Calculated properties

With r²SCAN, we obtain for Y4IrIn3 [P4/mmm] an Y–Ir nearest-neighbor distance of 2.96 Å and an Y–In nearest-neighbor distance of 3.26 Å.
Calculations on BaPdZn [P213] with r²SCAN yield a Pd–Zn nearest-neighbor distance of 2.50 Å and a Ba–Pd nearest-neighbor distance of 3.16 Å.
Calculations on Pd2CuSn [Pmmn] with r²SCAN yield a Pd–Cu nearest-neighbor distance of 2.72 Å and a Pd–Sn nearest-neighbor distance of 2.73 Å.
Calculations on Al2MgSi6O16 [P1, triclinic] with r²SCAN yield a Si–O nearest-neighbor distance of 1.57 Å, an Al–O nearest-neighbor distance of 1.71 Å and a Mg–O nearest-neighbor distance of 1.95 Å.
With r2SCAN+rVV10, we obtain for BaNaAs2 [Pnma, orthorhombic] a minimum As–As interatomic distance of 2.61 Å, a Na–As nearest-neighbor distance of 2.86 Å and a Ba–As nearest-neighbor distance of 3.35 Å.
With r2SCAN+U, we obtain for Ag3Ni3PdO8 [C2/m] a Ni–O nearest-neighbor distance of 1.92 Å, a Pd–O nearest-neighbor distance of 1.99 Å and an Ag–O nearest-neighbor distance of 2.05 Å.
With r²SCAN, we obtain for InIr4La2As3 [P-4m2, tetragonal] an Ir–As nearest-neighbor distance of 2.39 Å, an Ir–In nearest-neighbor distance of 2.70 Å and a La–Ir nearest-neighbor distance of 3.17 Å.
Calculations on AlNb5Sb2 [I4/mcm, tetragonal] with r²SCAN yield a minimum Al–Al interatomic distance of 2.62 Å, a minimum Nb–Nb interatomic distance of 2.62 Å, a Nb–Al nearest-neighbor distance of 2.78 Å and a Nb–Sb nearest-neighbor distance of 2.80 Å.
With r²SCAN, we obtain for ZnAu3Ba2Ge4 [P-4m2, tetragonal] an Au–Ge nearest-neighbor distance of 2.65 Å, a Zn–Ge nearest-neighbor distance of 2.67 Å and a Ba–Ge nearest-neighbor distance of 3.48 Å.
With r²SCAN, we obtain for GaCd3BiO6 [R3m, rhombohedral] a Ga–O nearest-neighbor distance of 1.88 Å, a Cd–O nearest-neighbor distance of 2.18 Å and a Bi–O nearest-neighbor distance of 2.39 Å.
Calculations on GaZnMn [Cmcm, orthorhombic] with r²SCAN yield a Mn–Ga nearest-neighbor distance of 2.65 Å and a Mn–Zn nearest-neighbor distance of 2.69 Å.
With r²SCAN, we obtain for SnAl5Ca4Sr [P-6m2, hexagonal] a minimum Al–Al interatomic distance of 2.68 Å, a Sr–Al nearest-neighbor distance of 3.17 Å, a Sr–Sn nearest-neighbor distance of 3.24 Å and a Ca–Al nearest-neighbor distance of 3.25 Å.
Calculations on Sr6AsP2N [P21/c] with r2SCAN+rVV10 yield a Sr–N nearest-neighbor distance of 2.59 Å, a Sr–As nearest-neighbor distance of 2.99 Å and a Sr–P nearest-neighbor distance of 3.04 Å.
With r²SCAN, we obtain for Ba2Mg2GeSi [P4mm] a Mg–Si nearest-neighbor distance of 2.82 Å, a Mg–Ge nearest-neighbor distance of 2.84 Å, a Ba–Ge nearest-neighbor distance of 3.46 Å and a Ba–Si nearest-neighbor distance of 3.47 Å.
With r2SCAN+rVV10, we obtain for NpIn3Y2Te6 [C2/m, monoclinic] an Y–Te nearest-neighbor distance of 3.09 Å, a Np–Te nearest-neighbor distance of 3.15 Å and an In–Te nearest-neighbor distance of 3.35 Å.
With r²SCAN, we obtain for In5Pd3Sr2 [Cmc21, orthorhombic] a Pd–In nearest-neighbor distance of 2.74 Å and a Sr–Pd nearest-neighbor distance of 2.95 Å.